Simulation summary

PBEsol gives double perovskite MgLa2TiO6 (remark: doubtful) a hole mass (harmonic mean over directions) of 1.138 m_e. PBE predicts that tetragonal ZrTi3O8 (P-4m2) ((110)-plane biaxial strain: -3.6%, cell clamped out of plane) (remark: doubtful) has a hole mass (harmonic mean over directions) of 1.988 m_e. PBE+D3(BJ) predicts that trigonal Mg3Zn5O8 (P3m1) ((11-20)-plane biaxial strain: +2%) has a hole mass (harmonic mean over directions) of 0.819 m_e. PBEsol gives tetragonal ScInN2 (P4/mmm) (remark: doubtful) a hole mass (harmonic mean over directions) of 0.508 m_e. r²SCAN predicts that orthorhombic HfZrTi2O8 (Cmm2) (uniaxial strain ε = +1% along [100]) has a hole mass (harmonic mean over directions) of 2.514 m_e, an energy relative to the unstrained cell of 1.418 meV/atom and a uniaxial stress, positive in tension of 3.886 GPa. PBEsol gives Zn3STe2 (C222) (-2.4% biaxial strain in the (001) plane) a hole mass (harmonic mean over directions) of 0.226 m_e, an energy relative to the unstrained cell of 7.586 meV/atom and a mean in-plane stress, positive in tension of -1.958 GPa. LDA predicts that monoclinic Hf3PtS8 (P2/m) has a hole mass (harmonic mean over directions) of 0.566 m_e. PBE predicts that a nanosheet of W2Se3Te has a hole mass (harmonic mean over directions) of 0.459 m_e.